DFT results

1. trigonal RuMo3C2N2 (P-3m1): LDA DOS within ~0.2 eV of EF 0.400 states/eV per atom
2. Hf2SSe2Te (P3m1): rVV10 DOS within ~0.2 eV of EF 0.230 states/eV per atom, Voigt–Reuss–Hill shear modulus 21.34 GPa, Young's modulus (Voigt–Reuss–Hill average) 53.01 GPa, c11 101.3 GPa, c12 21.39 GPa, c13 12.28 GPa
3. rock-salt GaTe (Fm-3m), +2.25% shear strain between [001] and [110]: rSCAN DOS within ~0.2 eV of EF 0.402 states/eV per atom, mean Fermi velocity ⟨vF⟩ 11.22 10⁵ m/s, strain energy per atom 0.830 meV per atom, tangential stress 0.573 GPa
4. trigonal BaSm2O3 (P-3m1), on the lattice of BaLa2O3: HSE06 (remark: doubtful: the cell isn't fully relaxed) DOS within ~0.2 eV of EF 0.803 states/eV per atom, spin polarization around the Fermi energy 82.63 %, maximum atom-resolved spin moment 5.370 μ_B
5. orthorhombic LaNi3Rh2 (Cmmm): HSE06 DOS within ~0.2 eV of EF 0.625 states/eV per atom
6. tetragonal Nb4Mn (I4/m), +1% biaxial strain in the (001) plane: HSE06 DOS within ~0.2 eV of EF 0.733 states/eV per atom, strain energy per atom 2.570 meV per atom, mean in-plane stress σ∥ (positive = tensile) 2.582 GPa
7. tetragonal YPdAl5 (P4/mmm), on the lattice of YNiAl5: PBEsol DOS within ~0.2 eV of EF 0.294 states/eV per atom
8. orthorhombic Hf3TiIn (Imm2), +3% uniaxial strain along [100], other dimensions held: LDA DOS within ~0.2 eV of EF 1.083 states/eV per atom, strain energy per atom 7.369 meV per atom, applied uniaxial stress (σ > 0 for tension) 4.382 GPa
9. cubic Pt2Al (Fm-3m): LDA DOS within ~0.2 eV of EF 0.317 states/eV per atom, mean Fermi velocity ⟨vF⟩ 9.821 10⁵ m/s
10. cubic perovskite SrFeO3 (Pm-3m): HSE12 DOS within ~0.2 eV of EF 0.072 states/eV per atom, spin polarization around the Fermi energy 100 %, maximum atom-resolved spin moment 3.740 μ_B; vs experimental value: ordered moment 2.7 μB (cubic perovskite, for Fe, spiral order, near-stoichiometric oxygen)
11. 4H-Au (P63/mmc): HSE06 DOS within ~0.2 eV of EF 0.237 states/eV per atom, mean Fermi velocity ⟨vF⟩ 14.79 10⁵ m/s
12. Mg2Sc6CO (Fm-3m): AM05 DOS within ~0.2 eV of EF 1.112 states/eV per atom
13. rhombohedral La2Rh (R-3m): MS2 DOS within ~0.2 eV of EF 1.076 states/eV per atom, mean Fermi velocity ⟨vF⟩ 3.377 10⁵ m/s
14. orthorhombic Rh2CdGa3 (Fmmm): r²SCAN DOS within ~0.2 eV of EF 0.416 states/eV per atom
15. tetragonal Ti4IrPt (P4/mmm): r2SCAN-L DOS within ~0.2 eV of EF 0.527 states/eV per atom
16. tetragonal PdSn2 (I4/mcm): r²SCAN DOS within ~0.2 eV of EF 0.390 states/eV per atom
17. orthorhombic Ta2NbAsP2 (Amm2): TM DOS within ~0.2 eV of EF 0.163 states/eV per atom
18. hexagonal WPt5 (P-62m), +2% uniaxial strain along [1-100]: OFR2 DOS within ~0.2 eV of EF 1.069 states/eV per atom, strain energy per atom 4.644 meV per atom, applied uniaxial stress (σ > 0 for tension) 4.790 GPa
19. fcc Cu, +1.5% biaxial strain in the (110) plane: r²SCAN DOS within ~0.2 eV of EF 0.288 states/eV per atom, mean Fermi velocity ⟨vF⟩ 11.36 10⁵ m/s, Drude plasma energy ħω_p averaged over directions 9.189 eV, direction-averaged resistivity scaling figure of merit (ρ0λ) 6.661 10⁻¹⁶ Ω m², strain energy per atom 4.832 meV per atom, mean in-plane stress σ∥ (positive = tensile) 4.140 GPa; vs experimental value: unstrained Cu (Fm-3m): plasma energy 8.9 eV
20. La3Bi2Te (Immm): SG4 DOS within ~0.2 eV of EF 0.368 states/eV per atom
21. rhombohedral Ca2RuZn3 (R-3m): r²SCAN DOS within ~0.2 eV of EF 0.468 states/eV per atom, Drude plasma energy ħω_p averaged over directions 3.199 eV, free-carrier plasma energy in the ab plane 2.991 eV, Drude plasma energy ħω_p along the c axis 3.578 eV, direction-averaged resistivity scaling figure of merit (ρ0λ) 21.56 10⁻¹⁶ Ω m², in-plane ρλ product 24.52 10⁻¹⁶ Ω m²
22. Cd2OTe (I-42d), +3% biaxial strain in the (001) plane, other dimensions held: r2SCAN+rVV10 DOS within ~0.2 eV of EF 0.149 states/eV per atom
23. rock-salt InAs: r²SCAN DOS within ~0.2 eV of EF 0.543 states/eV per atom, mean Fermi velocity ⟨vF⟩ 7.924 10⁵ m/s, Drude plasma energy ħω_p averaged over directions 6.801 eV, direction-averaged resistivity scaling figure of merit (ρ0λ) 9.880 10⁻¹⁶ Ω m²
24. tetragonal SrZn2CdGa (I4mm): optB88-vdW DOS within ~0.2 eV of EF 0.455 states/eV per atom